DFT results

Task: estimate the DFT-PBEsol result for Nb3Ir2 (P4/mmm).
Answer: D(E) averaged from about 0.2 eV below to about 0.2 eV above EF 0.922 states/eV per atom

Task: estimate the DFT-r2SCAN result for Fe2Rh5Pt (I4/mmm) ((001) in-plane biaxial strain of -1.5%).
Answer: D(E) averaged from about 0.2 eV below to about 0.2 eV above EF 0.735 states/eV per atom, spin polarisation in the vicinity of the Fermi level -2.20 %, maximum site-projected spin moment 3.337 μ_B, strain energy 6.550 meV/atom and mean in-plane stress σ∥ (positive = tensile) -5.198 GPa

Task: estimate the DFT (LDA) result for Ce2S2Te (I4/mmm).
Answer: D(E) averaged from about 0.2 eV below to about 0.2 eV above EF 3.612 states/eV per atom, spin polarisation in the vicinity of the Fermi level 96.67 % and maximum site-projected spin moment 0.909 μ_B

Q: What does DFT-HSE06 give for RhPtAgAl (F-43m) (at p = 15 GPa)?
A: The D(E) averaged from about 0.2 eV below to about 0.2 eV above EF is 0.361 states/eV per atom and the Fermi velocity averaged over the Fermi surface is 6.876 10⁵ m/s.

Q: What does DFT-r2SCAN give for Nb2Os3Co (R-3m)?
A: The D(E) averaged from about 0.2 eV below to about 0.2 eV above EF is 0.955 states/eV per atom.

Q: What does DFT-HSE06 give for K2TaBr6 (Fm-3m) (under uniaxial strain of -1.2% in the [110] direction) (remark: doubtful: the cells may be in different spin or electronic states, so their differences needn't come from the stated change)?
A: The D(E) averaged from about 0.2 eV below to about 0.2 eV above EF is 0.523 states/eV per atom, the strain energy is -4.851 meV/atom and the tension-positive uniaxial stress is -0.245 GPa.

Task: estimate the DFT (LDA) result for IrCoSi (P4/nmm).
Answer: D(E) averaged from about 0.2 eV below to about 0.2 eV above EF 1.149 states/eV per atom

Q: What does DFT-r2SCAN give for VFe5Al4 (P4/mmm)?
A: The D(E) averaged from about 0.2 eV below to about 0.2 eV above EF is 0.498 states/eV per atom, the spin polarisation in the vicinity of the Fermi level is -21.97 %, the maximum site-projected spin moment is 2.454 μ_B and the orbital contribution to the magnetic moment of the most magnetic element is 0.021 μ_B.